formula & space group & lab value & functional & ΔE$_{f}$ [eV atom⁻¹] \\
\hline
CsHO & Pnma & CsHO (Cmcm): formation enthalpy -406.7 kJ/mol, or -1.405 eV/atom (298 K) & SevenNet-l3i5 (machine-learned potential) & -1.3 \\